{"formula": "EuSnN2", "sg": "#156", "case": "(0001) in-plane biaxial strain of +1.6%", "xc": "PBE", "remark": "doubtful: the average over energy may be far from the value at the Fermi level itself, and can even change the other way", "electronic DOS in a window of about ±0.2 eV centered on the Fermi energy [states/eV per atom]": 1.128}
{"formula": "TaZr2C3", "sg": "I4/mmm", "xc": "revTPSS", "electronic DOS in a window of about ±0.2 eV centered on the Fermi energy [states/eV per atom]": 0.234}
{"formula": "ordered TiSi0.5Ge0.5", "sg": "#47", "case": "(001) in-plane biaxial strain of -0.5%", "xc": "LDA", "electronic DOS in a window of about ±0.2 eV centered on the Fermi energy [states/eV per atom]": 0.584, "E(ε) − E(0) [meV/atom]": 0.501, "mean biaxial stress (tension positive) [GPa]": -1.010}
{"formula": "TiGeSi", "sg": "F222", "xc": "PBE", "electronic DOS in a window of about ±0.2 eV centered on the Fermi energy [states/eV per atom]": 0.365}